InSbF6 in C2/m was studied in r²SCAN, where its valence-band separation E<sub>v1</sub> − E<sub>v2</sub> equals 2.84 eV.